Relaxed structures from a DFT study of La on Hf's site in a stack of monoclinic HfO2(010) between TiN(001) electrodes with 7.5 more O per nm²

They can include metastable forms and reference structures, such as a clean host or a free molecule. Learned potentials proposed many of the starting structures, and made any amorphous part.

A periodic cell (Hf55LaN60O128Ti60), relaxed in r2SCAN:
304
Lattice="10.59 0 0 3.6134 10.0883 0 0.1705 -0.6816 30.7804" pbc="T T T"
Ti 1.588 4.237 0.016
Ti 3.896 5.963 0.038
Ti 12.769 8.478 0.042
Ti 3.307 1.726 0.161
N 10.11 4.834 0.222
N 5.965 5.481 0.245
N 8.294 7.233 0.164
N 9.598 0.362 0.343
N 1.235 2.167 0.324
N 7.592 3.083 0.337
N 3.6 3.851 0.302
N 12.45 6.369 0.272
N 4.275 7.972 0.345
N 10.723 8.882 0.262
N 5.316 1.434 0.359
N 6.591 9.7 0.353
Ti 10.038 4.715 2.132
Ti 8.333 7.22 2.103
Ti 7.708 3.008 2.233
Ti 9.467 0.486 2.294
N 7.406 0.907 2.26
Ti 5.36 1.33 2.333
Ti 1.188 2.171 2.308
N 12.108 4.274 2.282
N 8.033 5.136 2.294
Ti 5.993 5.531 2.278
N 3.916 5.943 2.311
Ti 12.423 6.375 2.314
N 12.758 8.461 2.327
Ti 10.674 8.897 2.256
Ti 6.612 9.678 2.32
N 0.942 0.044 2.367
N 3.278 1.742 2.353
N 9.754 2.605 2.392
N 5.651 3.442 2.387
Ti 3.627 3.857 2.366
N 10.365 6.797 2.383
N 6.31 7.608 2.387
Ti 4.258 8.032 2.365
N 8.652 9.295 2.364
Ti 12.088 4.287 4.435
Ti 0.917 0.065 4.482
N 9.454 0.485 4.46
Ti 7.401 0.903 4.472
N 5.347 1.323 4.483
Ti 3.293 1.744 4.457
N 1.221 2.172 4.457
Ti 9.743 2.619 4.459
N 7.713 3.016 4.483
Ti 5.681 3.433 4.486
N 3.591 3.851 4.463
N 10.069 4.696 4.453
Ti 8.049 5.105 4.482
N 5.987 5.523 4.47
Ti 3.912 5.948 4.467
N 12.427 6.373 4.47
Ti 10.364 6.79 4.458
N 8.345 7.2 4.486
Ti 6.326 7.61 4.502
N 4.234 8.046 4.475
Ti 12.734 8.46 4.453
N 10.701 8.879 4.458
Ti 8.67 9.278 4.483
N 6.603 9.724 4.484
N 12.103 4.288 6.549
N 12.764 8.451 6.548
N 8.661 9.29 6.548
N 0.933 0.066 6.59
Ti 9.446 0.474 6.606
N 3.266 1.766 6.568
Ti 1.211 2.218 6.623
N 9.761 2.6 6.575
N 5.656 3.437 6.611
Ti 3.566 3.867 6.57
N 8.049 5.097 6.551
Ti 5.989 5.52 6.627
N 3.908 5.955 6.623
N 10.382 6.758 6.645
Ti 4.197 8.037 6.574
Ti 6.632 9.728 6.636
N 7.394 0.899 6.687
Ti 5.332 1.323 6.653
Ti 7.74 2.999 6.688
Ti 12.422 6.362 6.656
N 6.306 7.622 6.654
Ti 10.707 8.885 6.711
Ti 10.081 4.675 6.835
Ti 8.375 7.179 6.81
N 9.489 0.367 8.584
N 5.179 1.465 8.593
N 1.228 2.204 8.592
N 3.544 3.933 8.589
N 4.221 8.044 8.637
N 10.841 8.806 8.602
N 6.588 9.729 8.613
N 7.69 3.012 8.68
N 5.961 5.529 8.665
N 12.446 6.398 8.705
N 8.303 7.038 8.712
Ti 0.902 0.077 8.789
N 10.127 4.664 8.78
Ti 5.649 3.42 8.9
Ti 3.926 5.935 8.914
Ti 6.234 7.657 8.926
Ti 7.511 0.835 9.017
Ti 3.147 1.986 9.164
Ti 10.368 6.883 9.292
Ti 12.809 8.377 9.276
Ti 9.711 2.634 9.518
Ti 12.141 4.214 9.485
Ti 7.993 5.099 9.608
Ti 4.702 -0.214 9.711
O 1.076 0.382 10.527
O 6.44 0.357 10.462
O 8.661 1.3 10.596
O 2.73 3.075 10.667
O 5.572 3.313 10.67
O 3.732 0.866 10.781
O 10.908 3.108 10.825
O 3.949 5.867 10.805
O 11.32 7.822 10.797
O 6.047 7.931 10.78
O 9.345 6.176 10.852
O 8.628 3.738 10.968
O 11.975 5.32 11.032
O 13.651 8.405 11.013
O 8.56 8.596 11.049
O 6.913 5.529 11.068
Hf 10.269 4.729 12.009
Hf 5.159 4.77 12.011
Hf 4.824 9.113 11.961
Hf 10.267 9.156 12.036
Hf 12.845 6.842 12.174
Hf 7.587 7.093 12.201
Hf 2.938 1.977 12.373
Hf 8.289 2.102 12.379
O 6.784 0.857 13.015
O 1.452 0.771 13.066
O 4.378 3.288 13.265
O 6.056 6.04 13.287
O 6.411 8.5 13.283
O 9.707 3.28 13.409
O 7.024 3.365 13.415
O 3.445 5.669 13.405
O 8.739 5.731 13.43
O 11.356 5.873 13.359
O 9.037 8.268 13.428
O 11.676 8.353 13.379
O 1.768 3.242 13.493
O 3.682 8.218 13.458
O 4.106 0.849 13.631
O 9.359 0.827 13.616
Hf 10.986 1.933 14.439
Hf 5.686 1.987 14.395
Hf 4.871 6.97 14.599
Hf 10.206 6.991 14.577
Hf 2.973 4.215 14.885
Hf 8.303 4.198 14.872
Hf 7.57 9.347 14.869
Hf 12.874 9.268 14.895
O 0.346 0.247 15.59
O 5.653 0.36 15.599
O 4.514 5.342 15.729
O 9.774 5.409 15.832
O 6.072 8.046 15.822
O 4.244 2.858 15.931
O 7.043 5.265 15.922
O 8.887 8.078 15.904
O 6.935 2.781 15.962
O 1.604 2.854 15.995
O 9.575 2.868 15.989
O 11.451 7.93 15.958
O 3.456 7.895 16.057
O 12.537 5.371 16.207
O 8.321 0.275 16.345
O 3.012 0.296 16.351
Hf 5.637 4.184 17.013
Hf 10.972 4.236 17.068
Hf 4.903 9.287 17.082
Hf 10.214 9.336 17.054
La 7.609 6.896 17.402
Hf 3.006 1.973 17.499
Hf 8.317 1.989 17.497
Hf 12.77 7.013 17.512
O 1.29 0.942 18.156
O 6.615 0.947 18.183
O 5.647 5.831 18.218
O 11.048 5.959 18.202
O 4.415 3.314 18.518
O 9.735 3.353 18.545
O 3.62 8.389 18.55
O 1.781 3.388 18.616
O 7.102 3.404 18.595
O 11.616 8.402 18.609
O 9.051 8.491 18.632
O 6.196 8.465 18.658
O 3.944 0.9 18.979
O 9.246 0.912 18.982
O 3.079 5.947 18.98
O 8.48 5.942 19.215
Hf 4.859 7 19.63
Hf 5.671 1.966 19.66
Hf 10.972 1.966 19.658
Hf 10.181 7.01 19.709
Hf 3.089 4.226 20.092
Hf 8.406 4.2 20.135
Hf 7.575 9.244 20.058
Hf 12.873 9.267 20.083
O 0.402 0.228 20.754
O 5.672 0.266 20.798
O 4.809 5.289 20.809
O 10.171 5.263 20.849
O 1.683 2.817 21.134
O 6.956 2.82 21.143
O 6.16 7.828 21.139
O 4.314 2.831 21.191
O 9.629 2.798 21.211
O 3.506 7.885 21.232
O 8.811 7.897 21.248
O 11.457 7.872 21.159
O 3.038 0.206 21.566
O 8.326 0.229 21.573
O 7.478 5.247 21.623
O 2.198 5.27 21.583
Hf 5.752 4.229 22.238
Hf 4.939 9.245 22.233
Hf 11.073 4.197 22.253
Hf 10.216 9.277 22.254
Hf 3.065 1.922 22.656
Hf 8.346 1.933 22.683
Hf 7.537 7.013 22.676
Hf 12.839 7.002 22.689
O 1.332 0.87 23.375
O 6.63 0.875 23.423
O 5.879 5.885 23.5
O 11.2 5.865 23.487
O 4.492 3.34 23.703
O 9.782 3.341 23.702
O 6.329 8.395 23.747
O 1.841 3.291 23.786
O 7.114 3.306 23.793
O 3.682 8.395 23.789
O 8.977 8.403 23.768
O 11.62 8.38 23.778
O 3.267 5.928 24.086
O 8.578 5.927 24.054
O 3.986 0.908 24.163
O 9.266 0.884 24.158
Hf 10.98 1.94 24.828
Hf 4.92 7.032 24.849
Hf 10.22 7.002 24.822
Hf 5.681 1.961 24.864
Hf 3.064 4.218 25.161
Hf 8.337 4.253 25.163
Hf 7.553 9.281 25.299
Hf 12.861 9.255 25.316
O 5.561 0.313 26.133
O 10.838 0.323 26.062
O 9.541 2.946 26.243
O 6.157 7.987 26.228
O 4.305 3.015 26.297
O 9.826 5.489 26.292
O 4.497 5.554 26.321
O 8.836 7.931 26.318
O 11.509 7.869 26.273
O 1.622 2.781 26.353
O 6.892 2.866 26.356
O 12.468 5.235 26.409
O 7.201 5.331 26.416
O 3.554 7.965 26.464
O 8.152 0.278 26.699
O 2.887 0.369 26.672
Hf 10.262 9.111 27.336
Hf 4.999 9.273 27.35
Hf 10.982 4.148 27.512
Hf 5.708 4.395 27.581
Hf 8.31 2.065 27.673
Hf 2.818 6.448 27.716
Hf 8.299 6.493 27.737
Hf 3.171 2.1 27.783
O 10.025 2.623 28.631
O 4.934 2.798 28.722
O 11.667 5.684 28.659
O 6.595 5.915 28.72
O 9.953 7.476 28.758
O 0.629 0.296 28.949
O 1.933 3.278 28.921
O 7.258 3.399 28.93
O 9.238 5.038 28.871
O 4.039 5.342 28.911
O 7.677 8.121 28.91
O 6.321 -0.177 29.131
O 13.009 7.907 29.051
O 5.257 8.177 29.055
O 3.315 0.742 29.202
O 8.531 0.781 29.241
Ti 10.243 1.387 30.029
Ti 10.585 6.123 30.127
Ti 6.43 7.05 30.245
Ti 8.882 8.592 30.22
Ti 8.208 4.333 30.431
Ti 5.779 2.826 30.457
Ti 4.826 9.271 30.558
Ti 7.481 0.284 30.697

A periodic cell (Hf55LaN60O128Ti60, net moment 0.6 μB), relaxed in HSE06:
304
Lattice="10.59 0 0 3.6134 10.0883 0 0.1705 -0.6816 30.7804" pbc="T T T"
Ti 1.634 4.278 0.042
Ti 3.901 5.921 0.065
Ti 12.739 8.432 0.076
Ti 3.292 1.73 0.181
N 10.107 4.865 0.247
N 8.279 7.279 0.191
N 3.591 3.843 0.329
N 5.991 5.491 0.263
N 12.45 6.367 0.282
N 10.736 8.813 0.294
N 9.581 0.356 0.367
N 5.304 1.408 0.381
N 1.232 2.133 0.353
N 7.595 3.064 0.359
N 4.282 7.973 0.376
N 6.55 9.706 0.383
Ti 10.008 4.737 2.091
Ti 8.331 7.229 2.107
Ti 9.48 0.447 2.28
N 7.4 0.887 2.257
Ti 5.364 1.288 2.302
Ti 1.147 2.202 2.312
Ti 7.678 2.981 2.332
N 12.096 4.26 2.285
N 8.031 5.144 2.3
Ti 5.995 5.561 2.283
N 3.929 5.922 2.309
N 12.762 8.46 2.343
Ti 10.659 8.906 2.262
N 0.921 0.053 2.383
N 3.277 1.754 2.365
N 9.768 2.587 2.401
N 5.639 3.438 2.381
Ti 3.683 3.828 2.4
Ti 12.434 6.354 2.377
N 10.351 6.784 2.407
N 6.306 7.596 2.397
Ti 4.257 8.011 2.363
N 8.655 9.293 2.371
Ti 6.596 9.684 2.374
N 1.229 2.152 4.45
Ti 12.068 4.327 4.422
Ti 0.941 0.013 4.485
N 9.437 0.478 4.463
Ti 7.4 0.941 4.475
N 5.349 1.314 4.479
Ti 3.297 1.674 4.456
Ti 9.713 2.648 4.454
N 7.719 3.019 4.471
Ti 5.707 3.386 4.481
N 3.58 3.852 4.454
N 10.064 4.688 4.453
Ti 8.049 5.069 4.478
N 5.989 5.506 4.469
Ti 3.901 5.986 4.466
N 12.417 6.368 4.476
Ti 10.372 6.753 4.456
N 8.335 7.202 4.482
Ti 6.346 7.658 4.5
N 4.233 8.04 4.47
Ti 12.717 8.397 4.452
N 10.707 8.858 4.456
Ti 8.64 9.289 4.491
N 6.602 9.714 4.481
N 3.262 1.77 6.546
N 9.778 2.584 6.545
Ti 3.598 3.846 6.55
N 12.095 4.271 6.528
N 8.049 5.103 6.527
N 12.774 8.456 6.535
N 8.669 9.282 6.542
N 0.92 0.067 6.581
Ti 9.474 0.464 6.596
Ti 1.201 2.255 6.609
Ti 7.71 2.974 6.601
N 5.644 3.433 6.596
Ti 5.979 5.53 6.628
N 3.914 5.943 6.618
Ti 12.425 6.333 6.58
N 10.372 6.746 6.635
N 6.305 7.603 6.64
Ti 4.179 8.018 6.551
Ti 6.621 9.725 6.578
N 7.392 0.876 6.683
Ti 5.323 1.311 6.686
Ti 10.704 8.902 6.687
Ti 10.066 4.662 6.849
Ti 8.389 7.157 6.83
N 9.49 0.391 8.558
N 5.154 1.48 8.566
N 1.252 2.201 8.558
N 3.525 3.927 8.553
N 5.968 5.502 8.623
N 4.231 8.044 8.614
N 10.869 8.779 8.563
N 6.595 9.718 8.594
N 7.683 2.996 8.654
N 12.431 6.365 8.697
N 8.291 7.009 8.684
Ti 0.912 0.046 8.76
N 10.131 4.636 8.752
Ti 5.697 3.423 8.87
Ti 3.894 5.96 8.875
Ti 6.201 7.673 8.914
Ti 7.545 0.807 8.976
Ti 3.124 2.026 9.132
Ti 10.453 6.912 9.246
Ti 12.849 8.374 9.231
Ti 9.686 2.639 9.516
Ti 12.129 4.247 9.464
Ti 8.006 5.142 9.599
Ti 4.667 -0.194 9.708
O 6.442 0.326 10.393
O 1.065 0.372 10.484
O 8.653 1.314 10.573
O 2.703 3.079 10.63
O 5.57 3.342 10.625
O 3.726 0.894 10.751
O 10.889 3.121 10.783
O 3.933 5.868 10.765
O 9.349 6.181 10.794
O 11.315 7.823 10.787
O 6.037 7.939 10.761
O 8.625 3.748 10.941
O 11.964 5.316 11.008
O 6.919 5.549 11.03
O 13.653 8.403 10.985
O 8.539 8.614 11.024
Hf 4.81 9.126 11.932
Hf 10.251 4.747 11.98
Hf 5.148 4.792 11.968
Hf 10.26 9.163 12.001
Hf 12.837 6.855 12.147
Hf 7.579 7.111 12.184
Hf 2.939 1.996 12.355
Hf 8.296 2.11 12.363
O 1.444 0.792 13.026
O 6.776 0.871 12.967
O 4.393 3.301 13.231
O 11.347 5.893 13.32
O 6.052 6.047 13.252
O 6.394 8.503 13.275
O 9.718 3.291 13.389
O 7.046 3.354 13.423
O 3.447 5.684 13.383
O 8.74 5.742 13.408
O 3.669 8.23 13.437
O 9.025 8.276 13.401
O 11.663 8.37 13.366
O 1.788 3.242 13.498
O 9.354 0.844 13.617
O 4.094 0.869 13.628
Hf 10.991 1.942 14.432
Hf 5.692 1.992 14.382
Hf 4.874 6.99 14.57
Hf 10.207 7.005 14.555
Hf 2.993 4.228 14.875
Hf 8.319 4.205 14.864
Hf 12.876 9.276 14.882
Hf 7.573 9.355 14.857
O 0.352 0.25 15.573
O 5.662 0.355 15.574
O 4.551 5.347 15.692
O 9.816 5.405 15.793
O 6.074 8.053 15.812
O 4.254 2.871 15.921
O 11.456 7.935 15.947
O 8.887 8.078 15.893
O 6.938 2.787 15.957
O 1.613 2.865 15.99
O 9.581 2.876 15.982
O 7.088 5.261 15.958
O 3.461 7.905 16.044
O 12.568 5.368 16.217
O 8.323 0.274 16.345
O 3.018 0.296 16.351
Hf 5.65 4.196 17.01
Hf 10.22 9.338 17.048
Hf 10.983 4.244 17.065
Hf 4.907 9.295 17.077
La 7.598 6.923 17.408
Hf 3.009 1.978 17.493
Hf 8.317 1.991 17.491
Hf 12.775 7.018 17.507
O 1.296 0.947 18.152
O 6.619 0.947 18.178
O 5.65 5.839 18.215
O 11.059 5.964 18.196
O 4.422 3.313 18.514
O 9.743 3.35 18.54
O 3.62 8.388 18.546
O 1.788 3.384 18.619
O 7.107 3.394 18.6
O 11.617 8.401 18.607
O 9.051 8.488 18.631
O 6.193 8.467 18.66
O 3.95 0.906 18.98
O 9.251 0.917 18.984
O 3.083 5.955 18.986
O 8.495 5.936 19.192
Hf 4.856 7.001 19.635
Hf 5.672 1.966 19.661
Hf 10.973 1.966 19.661
Hf 10.18 7.008 19.708
Hf 3.092 4.232 20.095
Hf 8.411 4.206 20.136
Hf 7.577 9.254 20.063
Hf 12.873 9.273 20.085
O 0.397 0.23 20.759
O 5.668 0.268 20.803
O 4.805 5.292 20.814
O 10.165 5.267 20.856
O 1.683 2.827 21.142
O 6.157 7.84 21.144
O 4.315 2.84 21.196
O 6.958 2.828 21.15
O 9.628 2.808 21.218
O 3.503 7.895 21.241
O 11.455 7.88 21.162
O 8.808 7.904 21.253
O 3.032 0.211 21.573
O 8.321 0.231 21.58
O 2.191 5.271 21.59
O 7.47 5.253 21.62
Hf 5.753 4.23 22.246
Hf 4.939 9.249 22.244
Hf 11.072 4.201 22.265
Hf 10.216 9.279 22.262
Hf 3.062 1.924 22.665
Hf 8.345 1.933 22.693
Hf 7.533 7.011 22.683
Hf 12.833 7.001 22.697
O 1.334 0.873 23.386
O 6.632 0.879 23.431
O 5.876 5.888 23.506
O 11.196 5.87 23.497
O 4.492 3.336 23.715
O 9.783 3.332 23.717
O 1.84 3.29 23.801
O 7.115 3.306 23.805
O 3.678 8.389 23.803
O 6.326 8.389 23.755
O 8.974 8.397 23.779
O 11.617 8.375 23.786
O 3.262 5.928 24.103
O 8.571 5.927 24.072
O 3.985 0.909 24.178
O 9.267 0.885 24.177
Hf 10.981 1.935 24.846
Hf 10.211 7.003 24.838
Hf 5.682 1.96 24.878
Hf 4.912 7.026 24.861
Hf 3.066 4.219 25.181
Hf 8.339 4.252 25.184
Hf 7.551 9.283 25.313
Hf 12.859 9.255 25.331
O 5.561 0.308 26.144
O 10.843 0.312 26.078
O 6.144 7.995 26.231
O 4.31 3.016 26.315
O 9.552 2.951 26.27
O 4.5 5.549 26.337
O 9.825 5.488 26.314
O 8.831 7.931 26.343
O 11.492 7.887 26.276
O 1.627 2.781 26.37
O 6.902 2.861 26.366
O 12.478 5.227 26.448
O 7.212 5.32 26.455
O 3.546 7.957 26.495
O 8.151 0.277 26.725
O 2.889 0.36 26.707
Hf 10.259 9.115 27.359
Hf 5.001 9.26 27.371
Hf 10.99 4.141 27.541
Hf 5.712 4.389 27.611
Hf 8.32 2.065 27.693
Hf 3.176 2.104 27.807
Hf 2.829 6.433 27.756
Hf 8.319 6.482 27.769
O 10.038 2.615 28.663
O 4.93 2.802 28.744
O 11.657 5.684 28.687
O 6.605 5.927 28.749
O 9.953 7.474 28.784
O 1.937 3.279 28.944
O 7.262 3.389 28.936
O 9.231 5.036 28.924
O 4.061 5.335 28.937
O 0.637 0.27 28.984
O 7.698 8.12 28.958
O 13.028 7.88 29.101
O 5.288 8.182 29.097
O 6.364 -0.191 29.173
O 3.323 0.759 29.236
O 8.557 0.791 29.267
Ti 10.277 1.368 30.027
Ti 10.571 6.085 30.144
Ti 8.919 8.577 30.226
Ti 6.453 7.029 30.267
Ti 5.739 2.803 30.492
Ti 8.131 4.264 30.472
Ti 4.845 9.234 30.598
Ti 7.503 0.366 30.729
